First-principles data

OH-treated Ga dangling bond (N3 back-bonded) near the Si₃N₄/Al₀.₂₅Ga₀.₇₅N interface on the polar faces, 0.6 Å into the Al0.25Ga0.75N from interface 1, the metal face, (0001), of Al0.25Ga0.75N against Si3N4
functional: DFT (r2SCAN)
remark: one site in one model; shallow levels aren't counted; a lower structure may be missing; the passivant also bonds to other atoms; the carrier is trapped on other atoms nearby; its depth differs with its charge
q(E_F = E_VBM), Al₀.₂₅Ga₀.₇₅N: 1 e
stable charge state at the CBM of Al₀.₂₅Ga₀.₇₅N: 0.00 e

N at the O site near the SiO₂-on-Al₀.₂₅Ga₀.₇₅N polar-face interfaces, 5.5 Å into the amorphous SiO2 from interface 2, the N face, (000-1), of Al0.25Ga0.75N against SiO2, at a site bonded to 2 Si
functional: HISS
remark: one site in one model; shallow levels aren't counted; a more oxidized form may be more stable; its depth differs with its charge
q(E_F = E_VBM), Al₀.₂₅Ga₀.₇₅N: 3 e
stable charge state at the CBM of Al₀.₂₅Ga₀.₇₅N: -1 e